First-principles data

| crystal | space group | method | result |
|---|---|---|---|
| monoclinic CuMgMn3O8 | C2/m | r²SCAN | largest atomic moment 2.53 μB; magnetisation 0.00 T; lead of parallel spins over the best other order -11.7 meV per magnetic atom |
| MgVO3 | P-1 | r2SCAN+U | density 4.09 g/cm³; energy above competing phases 21 meV/atom |